DFT results

| Compound | System | Theory | Remark | Result |
|---|---|---|---|---|
| bare TiSi2 (C54) (001) | butanethiol adsorbed, 1.57 nm² surface unit cell | transition-state theory on optB88-vdW//r2SCAN+rVV10 | not checked against measurements; the slab has a lower form | kB T² d ln k_des/dT for molecular desorption at 250 °C 1.34 eV; base-10 logarithm of the rate constant for desorption of the intact molecule in s⁻¹ at 150 °C 1.9; base-10 logarithm of the rate constant for desorption of the intact molecule in s⁻¹ at 250 °C 5.0; base-10 logarithm of the rate constant for desorption of the intact molecule in s⁻¹ at 350 °C 7.1; base-10 logarithm of the rate constant for desorption of the intact molecule in s⁻¹ at 450 °C 8.5 |
| bare (110) face of tungsten | Hf(NO3)4 adsorbed on a full inhibitor layer of aniline (bound by aniline → C6H6N* + ½ H2; 2.0 per nm²), less one molecule per cell,, 1.48 nm² surface unit cell | transition-state theory on optB88-vdW//r2SCAN+rVV10 | not checked against measurements; the adsorbed precursor is ionized, so this holds only at about one per cell; with estimated vibrations | kB T² d ln k_des/dT for molecular desorption at 250 °C 0.92 eV; base-10 logarithm of the rate constant for desorption of the intact molecule in s⁻¹ at 150 °C 6.7; base-10 logarithm of the rate constant for desorption of the intact molecule in s⁻¹ at 250 °C 8.8; base-10 logarithm of the rate constant for desorption of the intact molecule in s⁻¹ at 350 °C 10.2 |
| bare Cu(111) | HfCl4 adsorbed on a full inhibitor layer of butanethiol (bound by BuSH → C4H9S* + ½ H2; 6.1 per nm²), less one molecule per cell,, 1.48 nm² cell | transition-state theory on r2SCAN+rVV10 | not checked against measurements; with estimated vibrations | kB T² d ln k_des/dT for molecular desorption at 250 °C 0.40 eV; lg(A/s⁻¹) for desorption of the undissociated molecule, T = 250 °C 16.5; base-10 logarithm of the rate constant for desorption of the intact molecule in s⁻¹ at 150 °C 11.6; base-10 logarithm of the rate constant for desorption of the intact molecule in s⁻¹ at 250 °C 12.6 |
| bare Ru(0001) | bis(ethylcyclopentadienyl)ruthenium adsorbed on a full inhibitor layer of trichloro(propyl)silane (bound by Si(nPr)Cl3 → SiC3H7Cl* + 2 Cl*; 1.3 per nm²), less one molecule per cell,, 1.57 nm² cell | transition-state theory on r2SCAN+rVV10 | not checked against measurements; with estimated vibrations | kB T² d ln k_des/dT for molecular desorption at 250 °C 3.10 eV; lg(A/s⁻¹) for desorption of the undissociated molecule, T = 250 °C 18.5; base-10 logarithm of the rate constant for desorption of the intact molecule in s⁻¹ at 150 °C -18.5; base-10 logarithm of the rate constant for desorption of the intact molecule in s⁻¹ at 250 °C -11.4; base-10 logarithm of the rate constant for desorption of the intact molecule in s⁻¹ at 350 °C -6.6 |
| a-SiO2 with a surface OH coverage of 4.1 per nm² | Mo(C6H6)2 adsorbed on a full inhibitor layer of acetic acid (bound by AcOH + OH* → C2H3O2* + H2O; 3.4 per nm²), 1.45 nm² surface unit cell | transition-state theory on rev-vdW-DF2//r2SCAN+rVV10 | not checked against measurements; a structure isn't fully relaxed; one patch of a glass that a learned potential made; the slab has a lower form; with estimated vibrations | kB T² d ln k_des/dT for molecular desorption at 250 °C 0.51 eV; base-10 logarithm of the rate constant for desorption of the intact molecule in s⁻¹ at 150 °C 10.3; base-10 logarithm of the rate constant for desorption of the intact molecule in s⁻¹ at 250 °C 11.5; base-10 logarithm of the rate constant for desorption of the intact molecule in s⁻¹ at 350 °C 12.3 |
| a-HfO2 with a surface OH coverage of 6.7 per nm² | trimethoxy(propyl)silane adsorbed, 1.19 nm² surface unit cell | transition-state theory on rev-vdW-DF2//r2SCAN+rVV10 | not checked against measurements; one patch of a glass that a learned potential made | kB T² d ln k_des/dT for molecular desorption at 250 °C 1.08 eV; base-10 logarithm of the rate constant for desorption of the intact molecule in s⁻¹ at 150 °C 7.8; base-10 logarithm of the rate constant for desorption of the intact molecule in s⁻¹ at 250 °C 10.3; base-10 logarithm of the rate constant for desorption of the intact molecule in s⁻¹ at 350 °C 12.0; base-10 logarithm of the rate constant for desorption of the intact molecule in s⁻¹ at 450 °C 13.1 |
| a-Al2O3 with a surface OH coverage of 7.2 per nm² | MoO2Cl2 adsorbed on a full inhibitor layer of butylamine (bound by BuNH2 + OH* → C4H10N* + H2O; 3.6 per nm²), less one molecule per cell,, 1.11 nm² surface unit cell | transition-state theory on r2SCAN+rVV10 | not checked against measurements; one patch of a glass that a learned potential made; the slab has a lower form; with estimated vibrations | kB T² d ln k_des/dT for molecular desorption at 400 °C 1.35 eV; lg(A/s⁻¹) for desorption of the undissociated molecule, T = 400 °C 17.9; base-10 logarithm of the rate constant for desorption of the intact molecule in s⁻¹ at 250 °C 4.9; base-10 logarithm of the rate constant for desorption of the intact molecule in s⁻¹ at 400 °C 7.8; base-10 logarithm of the rate constant for desorption of the intact molecule in s⁻¹ at 550 °C 9.7 |
| non-crystalline Si3N4 with 4.3 surface NH2 and 4.3 surface NH per square nanometer | H2O adsorbed on a full inhibitor layer of CF3COOH (bound by CF3COOH + NH2* → C2O2F3* + NH3; 3.4 per nm²), 1.16 nm² surface unit cell | transition-state theory on HSE06-D3(BJ)//r2SCAN+rVV10 | r2SCAN+rVV10 missed its lab check on layers' densities and losses; one patch of a glass that a learned potential made; the slab has a lower form | kB T² d ln k_des/dT for molecular desorption at 250 °C 0.47 eV; base-10 logarithm of the rate constant for desorption of the intact molecule in s⁻¹ at 150 °C 9.6; base-10 logarithm of the rate constant for desorption of the intact molecule in s⁻¹ at 250 °C 10.7; base-10 logarithm of the rate constant for desorption of the intact molecule in s⁻¹ at 350 °C 11.4; base-10 logarithm of the rate constant for desorption of the intact molecule in s⁻¹ at 450 °C 11.9 |
| a-TiO2 with a surface OH coverage of 4.1 per nm² | (1-ethyl-1,4-cyclohexadiene)(ethylbenzene)ruthenium adsorbed, 1.46 nm² surface unit cell | transition-state theory on rev-vdW-DF2//r2SCAN+rVV10 | not checked against measurements; crowded by its periodic images; one patch of a glass that a learned potential made | kB T² d ln k_des/dT for molecular desorption at 250 °C 1.10 eV; base-10 logarithm of the rate constant for desorption of the intact molecule in s⁻¹ at 150 °C 5.1; base-10 logarithm of the rate constant for desorption of the intact molecule in s⁻¹ at 250 °C 7.7; base-10 logarithm of the rate constant for desorption of the intact molecule in s⁻¹ at 350 °C 9.4; base-10 logarithm of the rate constant for desorption of the intact molecule in s⁻¹ at 450 °C 10.6 |
| clean TiN(100) | MoOCl4 adsorbed on a full inhibitor layer of butylphosphonic acid (bound by BuPO3H2 → PC4H10O3* + ½ H2; 5.6 per nm²), 1.78 nm² surface unit cell | transition-state theory on rev-vdW-DF2//r2SCAN+rVV10 | not checked against measurements; each molecule is taken to wait as the bound ion; the adsorbed precursor is ionized, so this holds only at about one per cell; with estimated vibrations | kB T² d ln k_des/dT for molecular desorption at 400 °C 1.04 eV; base-10 logarithm of the rate constant for desorption of the intact molecule in s⁻¹ at 250 °C 6.5; base-10 logarithm of the rate constant for desorption of the intact molecule in s⁻¹ at 400 °C 8.8; base-10 logarithm of the rate constant for desorption of the intact molecule in s⁻¹ at 550 °C 10.2 |
| bare (110) face of molybdenum | MoOCl4 adsorbed on a full inhibitor layer of butanethiol (bound by BuSH → C4H9S* + ½ H2; 5.9 per nm²), 1.54 nm² surface unit cell | transition-state theory on rev-vdW-DF2//r2SCAN+rVV10 | not checked against measurements; each molecule is taken to wait as the bound ion; it binds more strongly between the inhibitors; the adsorbed precursor is ionized, so this holds only at about one per cell; with estimated vibrations | kB T² d ln k_des/dT for molecular desorption at 400 °C 1.49 eV; base-10 logarithm of the rate constant for desorption of the intact molecule in s⁻¹ at 250 °C 2.2; base-10 logarithm of the rate constant for desorption of the intact molecule in s⁻¹ at 400 °C 5.4; base-10 logarithm of the rate constant for desorption of the intact molecule in s⁻¹ at 550 °C 7.4 |